Simulation summary

| Formula | System | Theory | Remark | Result |
|---|---|---|---|---|
| the reaction Al(C2H5)2(hfac)* → Al(C2H5)2* + hfac* on Al-terminated θ-CuAl2(001) | hfac: hexafluoroacetylacetonate | harmonic transition-state theory on optB88-vdW//rev-vdW-DF2 | the same calculation in rev-vdW-DF2 missed its lab check on barriers; the barrier may be too low, as DFT didn't follow the whole path; DFT didn't follow the whole path | log10 of the forward rate constant in s⁻¹ at 200 °C 0.9; log10 of the forward rate constant in s⁻¹ at 300 °C 3.2; log10 of the forward rate constant in s⁻¹ at 400 °C 4.8; log10 of the probability of reaction per surface impingement from the gas at 300 °C 0.0 |
| gas-phase reaction AlMe2(NH2) → AlMe2 + NH2 | - | r2SCAN-D4//PBE0-D3(BJ) | not checked against measurements | enthalpy of bond dissociation at 298 K 434.9 kJ/mol |
| gas-phase dissociative electron attachment e⁻ + Ir(Me-amd)(C2H4)2 → Ir(C2H4)2⁻ + Me-amd | Me-amd: N,N'-dimethylacetamidinato | r2SCAN-D4//ωB97X-D3(BJ) | not checked against measurements | minimum energy thermochemically required for the reaction at 0 K 2.56 eV |
| elementary step cyclo[C(CH2CH3)(SiI)CHCHCHCH]* ⟶ cyclo[C(CH2CH3)(Si)CHCHCHCH]* + I* on the Ni-terminated (100) facet of δ-Ni2Si in the cell setting b < a < c | - | r2SCAN+rVV10//rev-vdW-DF2 | the same calculation in rev-vdW-DF2 missed its lab check | reaction barrier measured from the adsorbed reactant 0.14 eV |
| exit-channel complex of the gas-phase SiCl3(CH2CH2CH3) + Si(OSiH3)3 → SiCl2(CH2CH2CH3) + SiCl(OSiH3)3 reaction | doublet; second reactant: a molecular model of an E′ centre, which is a threefold Si with an unpaired electron; surface modeled: silica | PW6B95-D3(BJ)//ωB97X-D3(BJ) | not checked against measurements | enthalpy relative to the separated reactants at 298 K -62.9 kJ/mol |
| electron-impact ion-pair formation from gas-phase CH2I2 giving CH2I⁺ and I⁻ | - | ωB97M-V//ωB97X-D3(BJ) | not checked against measurements | minimum energy thermochemically required for the reaction at 0 K 7.52 eV |
| CO2(a) → CO(a) + O(a) on the Mo(110) surface with a preadsorbed oxygen density of 10.7 atoms/nm² | slab cell with a surface area of 1.12 nm² | rev-vdW-DF2 | the layer has a lower arrangement that the search missed | d(C–O) at the transition state for the bond being cleaved 1.56 Å; modulus of the imaginary harmonic frequency of the transition structure on a rigid slab 351 cm^-1; q_Bader(ads) at the TS -1.05 e; zero-point energy contribution to the forward activation barrier -0.03 eV |
| monoclinic HfO2 | Al(Hf)-H(i) associate, total spin moment of 1 μB in the -1 charge state and 0 μB in the -2 charge state, with a metastable structure in the -1 charge state | HISS | one charge is never the lowest (negative U); it has rearranged away from the named sites; one vibration describes it poorly; such values missed their lab check | SHR in charge state -1, from the geometry of charge state -2 54; ħΩ (charge -1, -1/-2 configuration coordinate) 31 meV; SHR in charge state -2, from the geometry of charge state -1 47; ħΩ (charge -2, -1/-2 configuration coordinate) 42 meV; emission FWHM at 0 K for electron capture in charge state -1 0.60 eV |
| SH⁻ + SnH3 fragmentation channel in DEA to gaseous SnH3(SH) | - | B2GP-PLYP-D3(BJ)//ωB97X-D3(BJ) | not checked against measurements | minimum energy thermochemically required for the reaction at 0 K 0.91 eV |
| the gas-phase dissociative ionization e⁻ + IrCp(CO)(SMe2) → Ir(CO)(SMe2)⁺ + Cp + 2 e⁻ | - | r2SCAN-D4//ωB97X-D3(BJ) | not checked against measurements; a ground state's spin is unsure | minimum energy thermochemically required for the reaction at 0 K 10.79 eV |
| wurtzite AlN with Mg on 16.7% of the cation sites and Ge on 16.7% of the cation sites | stress-free, one quasi-random Al32Mg8Ge8N48 cell | DFT-HSE06 | this method missed its lab check | calculated band-gap energy (counting any defect levels) 3.6 eV |
| α-quartz O2Si | As(Si)-C(O) associate, charge 0, spin 1/2, about C1 symmetry, nucleus: As with 2 O at 1.79 to 1.80 Å and 1 C at 1.89 Å, part of the defect, 1.89 Å from the atom with the most spin | r2SCAN on HSE06 geometries | the isotropic part lacks core polarization; in a test radical the isotropic part was over 25% off the all-electron value | isotropic hyperfine coupling to arsenic-75 -3.83 MHz; axial component T of the As-75 hyperfine tensor (A∥ = a_iso + 2T) -18.3 MHz |